First-principles data

formula, system, method, remark, transition level above valence band of amorphous InGaZnO4 (+3/0) [eV]
oxygen vacancy with adjacent nitrogen substitution (2 N for 2 O) close to the interface of amorphous SiO2 on amorphous InGaZnO4 (model 2), 0.5 Å into the amorphous InGaZnO4 from interface 2, HSE06, one site in one model; the glass itself may hold the carrier; involves a charge at which two N have bonded as N2 or its anion; a nearby site is lower; a lower state of another sort isn't counted; the defect moves or rebonds away from this site; includes a wider rearrangement of the stack; an unsure charge correction; this method missed its lab check, 1.99